* MgGa2Te4 (I-4): r2SCAN+rVV10 and r2SCAN (remark: signs depend on the cell's orientation) d14 coefficient 2.8 pC/N, d15 coefficient 0.6 pC/N, d31 coefficient 0.2 pC/N, d36 coefficient 5.2 pC/N
* BeSiSb2 (I-42d), at 600 K: r2SCAN+rVV10 phonon frequency below which 50% of the heat is carried for a grain size of 100 nm 85 cm⁻¹, phonon frequency below which 90% of the heat is carried for a grain size of 100 nm 119 cm⁻¹
* IrBi2 (No. 14), conduction-band electrons: HSE06 + spin-orbit coupling thermoelectric power at 600 K and a carrier density of 1e+18 cm⁻³ 3 uV/K, thermoelectric power at 600 K and a carrier density of 1e+19 cm⁻³ -76 uV/K, thermoelectric power at 600 K and a carrier density of 1e+20 cm⁻³ -153 uV/K, thermoelectric power at 600 K and a carrier density of 1e+21 cm⁻³ -86 uV/K
* SnGe2O6 (No. 15), conduction-band electrons: HSE06 + spin-orbit coupling thermoelectric power at room temperature and a carrier density of 1e+18 cm⁻³ -359 uV/K, thermoelectric power at room temperature and a carrier density of 1e+19 cm⁻³ -173 uV/K, thermoelectric power at room temperature and a carrier density of 1e+20 cm⁻³ -49 uV/K